Calculated properties

removal of one fluorine atom from an isolated CF2I2 molecule to leave CFI2
functional: B2GP-PLYP-D3(BJ)//ωB97X-D3(BJ)
remark: not checked against measurements
bond dissociation energy at 0 K: 4.61 eV

gas-phase dissociation InMe(OAc) → InMe + OAc
functional: ωB97M-V//ωB97X-D3(BJ)
remark: not checked against measurements
bond dissociation energy at 0 K: 2.96 eV

the gas-phase dissociation AlMe2(acac) → AlMe(acac) + CH3, acac: acetylacetonato
functional: PBE0-D3(BJ)//ωB97X-D3(BJ)
remark: not checked against measurements
bond dissociation energy at 0 K: 3.61 eV

removal of one bromine atom from an isolated AsOBr2 molecule to leave AsOBr
functional: ωB97M-V//ωB97X-D3(BJ)
remark: not checked against measurements
bond dissociation energy at 0 K: 0.73 eV

gas-phase dissociation SnMe3(SiCl3) → SnMe3 + SiCl3
functional: B2GP-PLYP-D3(BJ)//ωB97X-D3(BJ)
remark: not checked against measurements
bond dissociation energy at 0 K: 3.08 eV

gas-phase dissociation ZnMe(NHMe) → Zn(NHMe) + CH3
functional: CCSD(T)//ωB97X-D3(BJ)
remark: not checked against measurements
bond dissociation energy at 0 K: 3.35 eV

gas-phase dissociation SnH3(SMe) → SnH2(SMe) + H
functional: CCSD(T)//ωB97X-D3(BJ)
remark: not checked against measurements
bond dissociation energy at 0 K: 3.11 eV

the gas-phase dissociation AlH2(OH) → AlH(OH) + H
functional: PBE0-D3(BJ)//ωB97X-D3(BJ)
remark: not checked against measurements
bond dissociation energy at 0 K: 3.37 eV

vapor-phase InH(OH)2 splitting into neutral InH(OH) and OH fragments
functional: CCSD(T)//ωB97X-D3(BJ)
remark: not checked against measurements
bond dissociation energy at 0 K: 3.82 eV

removal of one chlorine atom from an isolated CHClI2 molecule to leave CHI2
functional: r²SCAN-D4//ωB97X-D3(BJ)
remark: not checked against measurements
bond dissociation energy at 0 K: 2.94 eV

the gas-phase dissociation RhCp(CO)(SMe2) → Rh(CO)(SMe2) + Cp
functional: PBE0-D3(BJ)//ωB97X-D3(BJ)
remark: not checked against measurements
bond dissociation energy at 0 K: 3.32 eV

gas-phase dissociation Ru(allyl)Cl(CO)3 → Ru(allyl)Cl(CO)2 + CO
functional: r²SCAN-D4//ωB97X-D3(BJ)
remark: not checked against measurements
bond dissociation energy at 0 K: 1.63 eV

gas-phase dissociation IrCp(CO)(NMe3) → IrCp(CO) + NMe3
functional: r²SCAN-D4//ωB97X-D3(BJ)
remark: not checked against measurements; a ground state's spin is unsure
bond dissociation energy at 0 K: 1.61 eV

gas-phase dissociation Mo(MeCp)(CO)2 → Mo(MeCp)(CO) + CO
functional: r²SCAN-D4//ωB97X-D3(BJ)
remark: not checked against measurements; a ground state's spin is unsure
bond dissociation energy at 0 K: 2.38 eV

gas-phase dissociation Ru(allyl)Cl(CO)2 → RuCl(CO)2 + allyl
functional: PBE0-D3(BJ)//ωB97X-D3(BJ)
remark: not checked against measurements
bond dissociation energy at 0 K: 2.14 eV

gas-phase dissociation GeMe3(CF3) → GeMe2(CF3) + CH3
functional: ωB97M-V//ωB97X-D3(BJ)
remark: not checked against measurements
bond dissociation energy at 0 K: 3.49 eV

the gas-phase dissociation TaH2Cl → TaH2 + Cl
functional: ωB97M-V//ωB97X-D3(BJ)
remark: not checked against measurements; a ground state's spin is unsure
bond dissociation energy at 0 K: 5.27 eV

removal of one oxygen atom from an isolated MoOCl molecule to leave MoCl
functional: PBE0-D3(BJ)//ωB97X-D3(BJ)
remark: not checked against measurements
bond dissociation energy at 0 K: 5.96 eV

the gas-phase dissociation SiOBr → SiBr + O
functional: PBE0-D3(BJ)//ωB97X-D3(BJ)
remark: not checked against measurements
bond dissociation energy at 0 K: 5.49 eV

gas-phase dissociation SiH3(OPh) → SiH3 + OPh
functional: CCSD(T)//ωB97X-D3(BJ)
remark: not checked against measurements
bond dissociation energy at 0 K: 3.99 eV

the gas-phase dissociation GaH2(OiPr) → GaH(OiPr) + H
functional: B2GP-PLYP-D3(BJ)//ωB97X-D3(BJ)
remark: not checked against measurements
bond dissociation energy at 0 K: 3.31 eV

the gas-phase dissociation InMe2(O2CH) → InMe2 + O2CH
functional: PBE0-D3(BJ)//ωB97X-D3(BJ)
remark: not checked against measurements
bond dissociation energy at 0 K: 4.46 eV

homolytic cleavage of the Cu–F bond in gaseous CuF
functional: ωB97M-V//ωB97X-D3(BJ)
remark: not checked against measurements
bond dissociation energy at 0 K: 4.21 eV

the gas-phase dissociation AuMe(PH3) → Au(PH3) + CH3
functional: r²SCAN-D4//ωB97X-D3(BJ)
remark: not checked against measurements
bond dissociation energy at 0 K: 3.04 eV